r²SCAN with half a core hole gives an O atom (neighbours In at 2.06 Å (which has 6 O), In at 2.07 Å (5 O), In at 2.13 Å (5 O)) in amorphous In-Zn oxide (In:Zn = 5:1) (defect-free, quenched sample 6, 1 eV broadening, energy scale calibrated to ZnO's measured peak) (remark: not checked against measurements; a learned potential made the glass) an O K-edge absorption intensity at the top of peak 1 of 2 (as a cross section) of 0.96 Mb and an O K-edge absorption cross section at the 2nd of 2 peaks of 0.84 Mb.
r²SCAN on HSE06 geometries gives Al on Zr's site next to W on Hf's site in HfZrO4 (Pc) (polar orthorhombic phase, Hf and Zr in alternate (001) planes, charge -1, spin 1, about C1 symmetry, nucleus: Zr with 7 O at 2.04 to 2.28 Å, 3.46 Å from the atom with the most spin) (remark: hardly checked against measurements for such a metal; the isotropic part is numerically unsure by about 3 MHz; the isotropic part lacks core polarization; in a test radical the isotropic part was over 25% off the all-electron value) a ⁹¹Zr Fermi contact term A_iso of -6.20 MHz.
HSE06 on r²SCAN geometries predicts that an extra Cu atom in silicon-rich hydrogenated amorphous silicon nitride (SiN:H) with 13% H (charge +1, mean over cells) (remark: not checked against measurements; the glass is a bond-switching model; a lower path may be missing) has an E_m for migration 10 Å away from the lowest-energy site of 1.67 eV.
LAK on r²SCAN geometries gives the nearest metal to an H on metal at an O vacancy holding one H (charge -1; with two electrons trapped on metals) in amorphous indium gallium zinc oxide with an atomic ratio of In:Ga:Zn = 2:1:2 (remark: such values missed their lab check; a learned potential made the glass; most sites may ionize in a larger cell; some sites include a lasting rearrangement of the glass; most sites are probably less stable than at charge +1) a mean absolute ⁷¹Ga quadrupolar coupling constant C_Q over 7 sites where that atom is Ga of 19.7 MHz, a smallest absolute ⁷¹Ga NQCC (C_Q) across 7 sites where that atom is Ga of 11.8 MHz, a maximum absolute ⁷¹Ga quadrupolar coupling constant C_Q among 7 sites where that atom is Ga of 26.0 MHz, a 1σ dispersion of the absolute quadrupole coupling constant C_Q of gallium-71 over 7 sites occupied by gallium of 4.7 MHz, a ⁷¹Ga mean absolute C_Q over 4 sites bonded to 3 O and 1 H of 20.4 MHz and a ⁷¹Ga mean absolute C_Q over 3 sites bonded to 4 O and 1 H of 18.8 MHz.
rev-vdW-DF2 predicts that a heterostructure of monolayer PtS2 on polar monolayer CuBiP2S6 (commensurate √3×√3/1×1 stack, 30° relative rotation, matching strain applied to the polar layer, its dipole moment directed away from PtS2, which faces its copper-free side) (remark: not checked against measurements) has an E_v vs. top-surface vacuum level of -6.353 eV and a CBM energy referenced to the top-surface vacuum level of -4.813 eV.
HSE06 hybrid DFT gives N-on-O substitutional defect near the amorphous Al2O3/amorphous InGa3Zn2O8 heterointerface (distance to interface 1 = 0.2 Å, in a-InGa3Zn2O8, nearest neighbors 1 × Al, 1 × Ga, 1 × Zn) (remark: one site in one model; its depth differs with its charge) a total spin magnetic moment (q = +5) of 0.00 μB, a nearest-neighbor distance of the N atom, to O, charge state +5 of 1.080 Å and an IAO partial charge on N (charge state +5) of 0.40 e.
r²SCAN+rVV10 on rev-vdW-DF2 geometries gives an ordered monolayer of the phosphonic acid C11H23O3P (R-PO(OH)2 → RPO3H* + ½ H2, R = undec-10-enyl) on clean aluminum (111) surface (molecular coverage 4.15 nm⁻², 2 per periodic cell) (remark: this kind of calculation missed its lab check; such changes were mostly too negative; a thicker slab binds a little more weakly) a work function shift ΔΦ on coating of -1.57 eV.
RPBE//rev-vdW-DF2 predicts that CH3OH on acac-precovered Mo(110) (2.3 acac/nm²) (1.75 nm² cell, acac: acetylacetonate) (remark: the same calculation in rev-vdW-DF2 missed its lab check on clean surfaces; the layer has a lower arrangement that the search missed; the clean surface's cell may differ in width) has a shift in adsorption energy vs. the clean surface (positive if weaker) of 0.36 eV.